In_1 on clean AlN(101̄0) was studied in transition-state theory on r2SCAN+rVV10 (remark: this method missed its lab check on barriers), where its rate per path of hopping in the second easiest direction (25 °C) equals 0.0011 s⁻¹, its rate per path of hopping in the second easiest direction (100 °C) equals 1.2 s⁻¹, its rate per path of hopping in the second easiest direction (250 °C) equals 3800 s⁻¹ and its rate per path of hopping in the second easiest direction (400 °C) equals 330000 s⁻¹. The reaction GeH4(g) → GeH3* + H* (dissociative adsorption; GeH3 goes to the C atom and H to the Si atom) at two bonded surface atoms (bare Si and bare C) on otherwise H-covered 4H-SiC(11-20) (1.07 nm² cell) was studied in r2SCAN+rVV10 (remark: not checked against measurements), where its adsorption energy before reaction (negative if bound) equals -0.42 eV, its reaction energy (from the separated reactants to the product) equals -2.54 eV and its reaction energy (from the separated reactants to the product, at the best site found) equals -3.08 eV. Within r2SCAN with half a core hole, an O atom (neighbours Zn at 1.94 Å (which has 4 O), Zn at 2.06 Å (4 O), In at 2.15 Å (5 O), In at 2.21 Å (5 O)) in amorphous In-Ga-Zn oxide (In:Ga:Zn = 4:2:3) (defect-free, quenched sample 5, 1 eV broadening, energy scale calibrated to ZnO's measured peak) (remark: not checked against measurements; a learned potential made the glass) is found to have a peak cross-section of the O K-edge absorption (1st of 4 peaks) of 0.76 Mb, a peak cross-section of the O K-edge absorption (2nd of 4 peaks) of 1.01 Mb, a peak cross-section of the O K-edge absorption (3rd of 4 peaks) of 1.02 Mb and a peak cross-section of the O K-edge absorption (4th of 4 peaks) of 0.55 Mb. A Ga atom (bonded to 5 O at 1.84 to 2.07 Å) in a-In-Ga-O (cation ratio In:Ga = 1:5) (defect-free, quenched sample 6) was studied in r2SCAN with semicore states (remark: such values missed their lab check; a learned potential made the glass), where its quadrupole coupling C_Q of ⁷¹Ga equals -15.6 MHz. Within DFT-LDA, rutile-phase TiO₂ containing 1 Lu in place of Ti and 1 F in place of O per 16 formula units (lowest arrangement found, stress-free, space group Cm, the ideal rutile cell's axes a ≤ b, single domain at 0 K and fixed strain) (remark: the same calculation in r2SCAN+rVV10 missed its lab check; the rutile cell can't hold a distortion that may lower it; the cell is polar, so this may be a frozen ferroelectric's response; undoped rutile TiO2 comes out much too soft) is found to have a permittivity between fields of ±1 MV/cm (along c) of 278, a polarization induced by 1 MV/cm (along c, in the stiffer sense) of 24.05 μC/cm², an energy density stored at 1 MV/cm (along c, in the stiffer sense) of 9.05 J/cm³, a polarization induced by 1 MV/cm (along c, in the softer sense) of 24.92 μC/cm² and an energy density stored at 1 MV/cm (along c, in the softer sense) of 9.52 J/cm³. Within RPBE, In_6 on clean distorted-cubic TaN(100) (unreacted with the surface) (remark: the same calculation in r2SCAN+rVV10 missed its lab check; a soft, vacancy-free slab, unlike the real crystal) is found to have an energy of the heaped or upright form less the flat-lying form of 0.41 eV. Within GGA-PBEsol, the band of the antisymmetric deformation of CH3 bonded to Si (2 modes per cell) at the reacting site after the step SiH3CH3(g) → SiH3* + CH3* (at the two atoms of one dimer (bare Si and bare Ge)) on otherwise H-covered Si(001)-2×1 (2.4 nm² cell) (remark: not checked against measurements; the product may have lower forms; rough, from few k-points) is found to have an infrared intensity (per cell, summed over both in-plane directions) of 3.1 km/mol. Within HSE, Pd on Zr's site in HfZrO4 (P21) (an ordered alloy) (remark: less sure for a partly filled d or f shell; the host's gap may be too narrow) is found to have a transition level above valence band (+2/0) of 1.01 eV, a transition level below conduction band (+2/0) of 4.72 eV, a transition level above valence band (0/-1) of 1.97 eV, a transition level below conduction band (0/-1) of 3.77 eV, a transition level above valence band (-1/-2) of 2.73 eV and a transition level below conduction band (-1/-2) of 3.00 eV. F bound to the Si vacancy in cobalt disilicide (Fm3̄m) was studied in r²SCAN (remark: not checked against measurements), where its log10 of the vacancies per host atom needed to trap half of the F (100 °C) equals -15.0, its log10 of the vacancies per host atom needed to trap half of the F (400 °C) equals -8.1 and its log10 of the vacancies per host atom needed to trap half of the F (800 °C) equals -4.9. Within r2SCAN+rVV10, the etch step (*O)2Si(OH)2 + H2O(g) → (*O)Si(OH)3 + *OH (H2O breaking the Si-O back bond; once the site has reacted with 1 H2O) on amorphous Si2N2O with 1.7 NH2, 3.4 OH and 3.4 NH per nm² (at the Si that starts bonded to O at 1.60, O at 1.63, O at 1.63 and O at 1.63 Å, whose 1.60 Å bond breaks, 1.18 nm² cell) (remark: this method missed its lab check on barriers; its edge-sharing tetrahedra may be unusually reactive; one patch of a glass that a learned potential made; one site of one small amorphous model; the surface is metastable, as it has a lower form) is found to have an activation barrier (from the adsorbed state) of 1.54 eV, a transition-state energy (relative to the separated reactants) of 0.74 eV and a reverse barrier of 1.48 eV. Within PBEsol on HSE06 geometries, a pair made of niobium incorporated on the zirconium sublattice and a native oxygen interstitial in baddeleyite (zirconium dioxide) (charge 0, spin 1/2, about C1 symmetry, nucleus: Zr with 7 O at 2.06 to 2.30 Å, 3.13 Å from the atom with the most spin) (remark: this charge is never the stable one) is found to have a net spin on the atom (in its Voronoi cell) of -0.005 electrons. A Zn atom (bonded to 3 O; to 4 O without the defect; 3.24 Å from the defect) at an O vacancy (charge +2; the missing O was bonded to 2 Ga and 1 Zn; nearest metals Ga at 1.9 Å, Zn at 2.3 Å, Ga at 2.6 Å, Zn at 3.2 Å and Zn at 3.2 Å) in amorphous indium gallium zinc oxide with an atomic ratio of In:Ga:Zn = 1:2:1 was studied in HSE06 on r2SCAN geometries (remark: such values missed their lab check; a learned potential made the glass), where its quadrupole coupling C_Q of ⁶⁷Zn equals 53.0 MHz. A surface O atom (bonded to Si, and to Al of the adsorbate; 1.3 Å below the adsorbate-free surface's top heavy atom) beside reacted AlMe2Cl (split into CH3AlCl (on O) and C2H6 (with CH3 from the slab, with no bond to the surface)) on α-cristobalite SiO2(101) with 4.9 OCH3 per nm² (coverage 0.61 per nm²) was studied in r2SCAN on r2SCAN+rVV10 geometries (remark: other products may be lower), where its Bader charge of O (ground state) equals -1.63 e and its Bader charge of O (with the core hole, counting its charge) equals -0.90 e. Within ωB97M-V//ωB97X-D3(BJ), the reactant complex of the gas-phase abstraction Ru(CH2CHCHCH2)(PhEt) + F → Ru(cyclo[C(CHCH3)CHCHCHCHCH])(CH2CHCHCH2) + HF (doublet; PhEt: ethylbenzene) (remark: not checked against measurements) is found to have an enthalpy at 298 K relative to the separated reactants of -243.4 kJ/mol. Within RPBE on r2SCAN geometries, substitutional tantalum on an nickel site in a-Ni₅₅W₄₅ (mean over sites) (remark: the same calculation in r2SCAN missed its lab check; a learned potential made the glass; only 1 site gave a value; sites were chosen for an easy hop of the host's atom) is found to have an activation energy of the vacancy hop relative to Ni's own (barrier difference less binding) of -0.81 eV. Within GGA-PBEsol, the band of the scissor of CH2 bonded to C and N (mixed with the antisymmetric deformation of CH3 bonded to C; 2 modes per cell) at the reacting site before the step O-H* + O-SiH2(NEt2)* → (O)2SiH2* + HNEt2 (earlier: SiH2(NEt2)2 binds at O-H and loses NEt2 as HNEt2) on amorphous InGaZnO₄ slab bearing 6.9 OH per square nanometer of surface (1.2 nm² cell) (remark: not checked against measurements; one small patch, and a learned potential made the glass; rough, from few k-points) is found to have an infrared intensity (per cell, summed over both in-plane directions) of 20 km/mol. Within ωB97M(2) with measured sublimation enthalpies, the reaction Ru(EtCp)(dmpd)(g) + 9 CH3OH(g) → Ru(s) + 9 CO(g) + 14 CH4(g) (dmpd: 2,4-dimethylpentadienyl) (remark: the same calculation in ωB97M-V missed its lab check) is found to have a reaction enthalpy at 298 K of -3.50 eV. the solution-phase equilibrium C₃H₄N₂ + [Hg(C₃H₄N₂)(H₂O)₅]²⁺ ⇌ [Hg(C₃H₄N₂)₂(H₂O)₃]²⁺ + 2 H₂O (solvent: water) (ligand, in any protonation state: imidazole) was studied in ωB97M-V/SMD//B3LYP-D4 with 12 explicit outer waters (remark: this method missed its lab check; the method's mean absolute error on like measurements is 2.5 log units), where its log10 of the binding constant at 25 °C equals 9.0 and its standard Gibbs energy of reaction at 25 °C equals -51.3 kJ/mol. Within RPBE, O diffusion along the Σ27 (115)[1-10] symmetric tilt grain boundary in fcc Cu (remark: the same calculation in r2SCAN missed its lab check) is found to have a segregation energy from its most stable site in bulk Cu (negative if bound) of -0.66 eV. Within r2SCAN molecular dynamics, the recoil ejection of HfF from the surface of a-HfO₂ with OH at 6.7 per nm², then fluorine-substituted (F for OH, 6.7 per nm²) (kick along the outward normal to the group HfF as a whole, which has 2 Hf-O and 3 Hf-F bonds to the surface and whose Hf lies 1.90 Å below the highest atom, 1.19 nm² cell at 0 K, one trajectory after a recoil of 16.91 eV) (remark: a learned potential made the glass) is found to have a gain in potential energy (at 173.86 fs) of 12.09 eV and a gain in potential energy (at 222.71 fs) of 12.31 eV. Sn_1 on clean TaC(100) (unreacted with the surface) was studied in r2SCAN+rVV10 (remark: this method missed its lab check), where its binding energy against the free atom (positive if bound) equals 3.69 eV. Within r²SCAN, a single oxygen vacancy flanked by 2 N that substitute for 2 O, near the interface of amorphous HfO₂ on amorphous SiO₂ (1.2 Å into the amorphous HfO2 from interface 1) (remark: one site in one model; shallow levels aren't counted; involves a charge at which two N have bonded as N2 or its anion; the defect moves or rebonds away from this site; a nearby site is lower; a lower state of another sort isn't counted) is found to have a stable charge with the Fermi level at the VBM of amorphous HfO2 of 6 e and a stable charge with the Fermi level at the CBM of amorphous HfO2 of -2 e. Within GGA-PBEsol, an isolated F adatom on Ir(110) (remark: the same calculation in r2SCAN+rVV10 missed its lab check on barriers) is found to have a hopping diffusion barrier in the easiest direction of 0.205 eV. Within DFT-LDA, polar Pca2₁ ZrO₂ with cation-site fractions of 6.25% Ba and 6.25% W (stress-free, one quasi-random Zr28Ba2W2O64 cell, uniform polarization reversal with the polar and spacer layers swapping roles) (remark: the same calculation in r2SCAN+rVV10 missed its lab check; real films switch at far lower fields) is found to have an intrinsic coercive field from the path's steepest slope (forward) of 7.3 MV/cm and an intrinsic coercive field from the path's steepest slope (backward) of 9.1 MV/cm. A pair made of sulfur incorporated on the oxygen sublattice and an oxygen-site vacancy in monoclinic gallium(III) oxide (charge +1, spin 1/2, on the O site with 3 Ga at a mean 1.91 Å and the O site with 3 Ga at a mean 1.91 Å, about C1 symmetry, nucleus: S with 3 Ga at 2.19 to 2.37 Å, part of the defect, 2.78 Å from the atom with the most spin) was studied in PBEsol on HSE06 geometries (remark: this charge is never the stable one; the isotropic part lacks core polarization), where its isotropic ³³S hyperfine coupling a equals 58.0 MHz and its axial ³³S hyperfine coupling b (A∥ = a + 2b) equals 6.20 MHz. S bound to the Mo vacancy in dimolybdenum carbide (Pbcn) (S next to 4 Mo and 2 C, host C displaced off the lattice sites) was studied in r²SCAN (remark: rough, from a coarse k-mesh), where its relaxation volume equals 3.6 Å³. interstitial oxygen close to the interface between Al₂O₃ and Al₀.₂₅Ga₀.₇₅N(0001) (5.4 Å into the Al0.25Ga0.75N from interface 2, the N face, (000-1), of Al0.25Ga0.75N against Al2O3, bonded to 2 Al + 2 Ga at charge +2, bonded to 2 Al + 1 N at charge 0) was studied in HSE (remark: one site in one model; the defect moves or rebonds away from this site), where its net spin moment (charge state +1) equals 1 μB, its length of the O atom's shortest bond, to Al (charge state +1) equals 1.904 Å, its intrinsic atomic orbital (IAO) charge of the O atom (charge state +1) equals -0.77 e and its largest Hirshfeld spin of one atom, on N (charge state +1) equals 0.50 μB. Al on Mg's site next to N on O's site in MgO (Fm-3m) (charge 0) was studied in r²SCAN, where its Bader charge of O (mean over 4 atoms 2.3 Å from the defect's centre) equals -1.69 e, its Bader charge of Mg (mean over 4 atoms 2.3 Å from the defect's centre) equals 1.66 e, its Bader charge of O (one atom 3.0 Å from the defect's centre) equals -1.68 e, its Bader charge of Mg (one atom 3.1 Å from the defect's centre) equals 1.66 e and its Bader charge of Mg (mean over 4 atoms 3.2 Å from the defect's centre) equals 1.67 e. Silicon diffusing interstitially in cubic boron arsenide (path: the lowest for long-range travel, charge 0) was studied in HSE (remark: not checked against measurements), where its migration barrier equals 1.90 eV. the aqueous conversion of [Mn(NO3)2(H2O)4] (pentagonal bipyramidal, sextet, ligand bound by 3 O) to [Mn(NO3)2(H2O)3] (octahedral, sextet, ligand bound by 3 O) (balanced by liquid water; ligand, in any protonation state: nitrate) was studied in ωB97M-V/SMD//B3LYP-D4 with 12 explicit outer waters and a learned potential's vibrations (remark: not checked against measurements; unsure by about 10 kJ/mol), where its standard Gibbs energy change at 25 °C equals 11.0 kJ/mol. Within ωB97M-V//r2SCAN+rVV10, the reaction Y* + 3 F* + 2 H2(g) → Y vacancy + YH2F(g) + 2 HF(g) at a top Y atom (originally bonded to 3 O and 3 F) on fluorine-terminated bixbyite-type Y₂O₃(111) with a F surface density of 3.1 nm⁻² (1.94 nm² cell) (remark: r2SCAN+rVV10 missed its lab check on which materials etch) is found to have an overall reaction energy per atom removed of 13.67 eV. Within LDA on r2SCAN+rVV10 geometries, an orthorhombic (Pca2_1) Hf₀.₅Zr₀.₅O₂(001) ferroelectric capacitor with O-terminated RuO₂(100) electrodes at zero bias (8 cation planes thick, ordered alloy, rutile RuO2 strained to fit the film, abrupt single-domain model, polarization counted from cubic fluorite, with 1/2 H added for each outermost cation at its top interface, polarized away from the top interface) (remark: not checked against measurements; sensitive to spin) is found to have an out-of-plane electric field in the film (negative if it opposes the polarization) of -5.7 MV/cm.